## amorphous indium gallium zinc oxide with an atomic ratio of In:Ga:Zn = 5:1:6, O atom (neighbours Ga at 1.86 Å (which has 4 O), Zn at 1.99 Å (4 O), Zn at 2.00 Å (5 O), In at 2.42 Å (6 O); 2.08 Å from the defect) at an O vacancy (charge +2; the missing O was bonded to 2 In and 2 Zn; nearest metals Zn at 2.3 Å, In at 2.4 Å, Zn at 2.5 Å, In at 2.6 Å and Zn at 3.0 Å), broadening width 1 eV, energies corrected to reproduce the experimental peak in ZnO
r2SCAN with a full core hole results
remark: not checked against measurements; a learned potential made the glass
peak cross-section of the O K-edge absorption (1st of 4 peaks): 1.13 Mb
peak cross-section of the O K-edge absorption (2nd of 4 peaks): 0.74 Mb
peak cross-section of the O K-edge absorption (3rd of 4 peaks): 0.53 Mb
peak cross-section of the O K-edge absorption (4th of 4 peaks): 0.50 Mb

## a bilayer of MoSSe (S-Mo-Se from the bottom) on WSe2 in AbA BcB stacking, sites lettered from the bottom, anions in capitals, strained to a common lattice
rev-vdW-DF2 with spin-orbit coupling results
remark: not checked against measurements
valence band maximum relative to the vacuum above (at K): -4.532 eV
share of the valence band maximum on layer 1 from the bottom: 100 %
share of the valence band maximum on layer 2 from the bottom: 0.00 %
conduction band minimum relative to the vacuum above (at K): -4.024 eV
share of the conduction band minimum on layer 1 from the bottom: 0.00 %
share of the conduction band minimum on layer 2 from the bottom: 100 %

## Ru (0001), bare, bis(ethylcyclopentadienyl)ruthenium adsorbed on a full inhibitor layer of isopropanol (bound by iPrOH → C3H7O* + ½ H2; 3.8 per nm²), less one molecule per cell,, slab cell with a surface area of 1.57 nm²
transition-state theory on r2SCAN+rVV10 results
remark: not checked against measurements; with estimated vibrations
Arrhenius activation energy of molecular desorption (250 °C): 1.16 eV
log10 of the prefactor of molecular desorption in s⁻¹ (250 °C): 18.5
log10 of the rate constant of molecular desorption in s⁻¹ (150 °C): 4.6
log10 of the rate constant of molecular desorption in s⁻¹ (250 °C): 7.3
log10 of the rate constant of molecular desorption in s⁻¹ (350 °C): 9.1

## ligand redistribution TiF4(g) + AlH(CH3)2(g) → TiHF3(g) + Al(CH3)2F(g)
PW6B95-D3(BJ)//ωB97X-D3(BJ) results
remark: not checked against measurements
reaction enthalpy at 298 K: -0.8 kJ/mol

## Si2N2O (amorphous, surface groups per nm²: 1.7 NH2, 3.4 OH, 3.4 NH), etch step (*NH)2(*O)Si(OH) + HF(g) → (*NH)2SiF(OH) + *OH (HF breaking the Si-O back bond, with a neighbouring group of the surface as the proton's relay), Si site with initial bond lengths Si-O 1.62, 1.66 Å and Si-N 1.70, 1.73 Å, breaking the 1.66 Å bond, 1.18 nm² cell
r2SCAN+rVV10 results
remark: not checked against measurements; its edge-sharing tetrahedra may be unusually reactive; one patch of a glass that a learned potential made; one site of one small amorphous model; the surface is metastable, as it has a lower form
reaction energy (from the separated reactants to the product): -0.56 eV

## Rh–W pair (neutral atoms, isolated), lowest unrestricted SCF solution located
scalar-relativistic r2SCAN results
net number of unpaired spins (0.4 Å apart): 3
net number of unpaired spins (0.45 Å apart): 5
net number of unpaired spins (0.5 Å apart): 5
net number of unpaired spins (0.6 Å apart): 5
net number of unpaired spins (0.7 Å apart): 5
net number of unpaired spins (0.9 Å apart): 3

## bare (110)-oriented tungsten surface, C atom (in C8H24N4Ta; bonded to 3 H and N; C-N 1.47 Å; one of 6 alike) of reacted Ta(NMe2)5 (split into C8H24N4Ta (on W) and C2H6N (on W)), surface coverage 0.88 nm⁻²
r2SCAN on r2SCAN+rVV10 geometries results
remark: other products may be lower
Bader charge of C (ground state): 0.25 e
Bader charge of C (with the core hole, counting its charge): -0.82 e
adsorbate's gain of Bader electrons with the core hole (which overstates the charge transfer): 0.60
range of the initial-state C 1s shifts over the like atoms (highest less lowest): 0.16 eV

## clean (111)-oriented platinum surface, one impact of a neutral 6.8 eV Xe atom, polar angle of incidence 45°, impact parameters of 1.09 Å and 1.00 Å with respect to two first-layer Pt atoms, surface temperature 0 K, depth counted downward from the top host atom
r2SCAN molecular dynamics results
remark: one trajectory, not a mean
kinetic energy of the projectile (at 1.3 fs): 6.85 eV
kinetic energy of the projectile (at 24 fs): 6.89 eV
kinetic energy of the projectile (at 44.4 fs): 6.91 eV
kinetic energy of the projectile (at 64.9 fs): 6.78 eV
kinetic energy of the projectile (at 85.7 fs): 6.34 eV
kinetic energy of the projectile (at 107.9 fs): 4.50 eV

## free-standing Hf0.5Zr0.5O2 slab (parent phase: polar orthorhombic Pca21, orientation: (011), cation layers: 8), polar axis c, Hf and Zr in alternate planes, at -3% biaxial strain, with 1 × (OH⁻ added on the positive face and H⁺ added on the negative face) per 35 Å² cell
r2SCAN+rVV10 results
remark: not checked against measurements
mean cation Bader charge in cation layer 1 (counted from the polarization's positive face): 2.61 e
mean cation Bader charge in cation layer 2 (counted from the polarization's positive face): 2.64 e
mean cation Bader charge in cation layer 3 (counted from the polarization's positive face): 2.66 e
mean cation Bader charge in cation layer 4 (counted from the polarization's positive face): 2.66 e
mean cation Bader charge in cation layer 5 (counted from the polarization's positive face): 2.66 e
mean cation Bader charge in cation layer 6 (counted from the polarization's positive face): 2.66 e

## reaction [WO2(OH)2(H2O)2] + C2H6O2 ⇌ [WO2(C2H5O2)(OH)(H2O)] + 2 H2O in aqueous solution, ligand, in any protonation state: ethylene glycol
PBE0-D3(BJ)/SMD//B3LYP-D4 with 12 explicit outer waters results
remark: not checked against measurements, and ωB97M-V/SMD's mean absolute error on binding constants is 1.8 log units
log10 of the equilibrium constant at 25 °C: 6.0

## NF3 adsorbed on Si(100)-(2×1), with one Cl on each dimer atom, coverage 0.85 per nm², intact
r2SCAN+rVV10 results
remark: not checked against measurements; at best metastable, as a reacted form is lower in r2SCAN+rVV10
adsorption energy (negative if bound): -0.16 eV

## zinc-blende GaP (space group F-43m), interstitial P, charge 0, spin 1/2, about Cs symmetry, nucleus: P with 1 P at 2.10 Å and 3 Ga at 2.31 to 2.41 Å, 2.1 Å from the atom with the most spin
DFT-HSE06 results
remark: the isotropic part lacks core polarization
principal ³¹P hyperfine value (smallest in size): -42.0 MHz
principal ³¹P hyperfine value (middle in size): -52.3 MHz
principal ³¹P hyperfine value (largest in size): 112 MHz

## gaseous AlCl(NMe2)2⁻, doublet, anion of: chlorobis(dimethylamido)aluminium
ωB97X-D3(BJ) results
Al-Cl distance: 2.241 Å
Al-N distance (center to ligand): 1.843 Å
smallest Cl-Al-N angle: 105 degrees
largest Cl-Al-N angle: 112 degrees
N-Al-N angle: 107 degrees

## the gas-phase ligand exchange BBr3 + BH3 → BHBr2 + BH2Br
ωB97M-V//ωB97X-D3(BJ) results
remark: not checked against measurements
transition-state enthalpy at 298 K (relative to the separated reactants, singlet path, step 2 of 2): -24.0 kJ/mol

## B2 nickel monoaluminide (space group Pm-3m, no. 221), Ta replacing Al
DFT-PBEsol results
remark: not checked against measurements
relaxation volume: 6.5 Å³
slope of the formation energy with tensile biaxial strain in the (001) plane: -48 meV/%
slope of the formation energy with tensile strain under uniaxial stress along [100]: -15 meV/%

## N diffusion into the Rh(100) surface, 1.7 × 10¹⁴ N atoms/cm², migration from the most favorable site no deeper than 2.15 Å to the most favorable one 2.15–4.3 Å deep
RPBE + harmonic transition-state theory on rescaled rev-vdW-DF2 geometries and vibrations results
log10 of the rate constant in s⁻¹ (200 °C): -6.6
log10 of the rate constant in s⁻¹ (300 °C): -3.2
log10 of the rate constant in s⁻¹ (400 °C): -0.8